According to DFT-PBEsol, the (110) surface of chalcopyrite InGaP2 [I-42d] (8.0 Å film) has an ionisation energy of 5.30 eV.

According to DFT-PBEsol, monoclinic Ag10SbPS8 [Cm] has a mean atomic volume of 19.6 Å³ per atom.